- BeAlB, (110)-cut slab, ~9 Å thick, outermost Al replaced by Tl: GGA-PBE WF 4.43 eV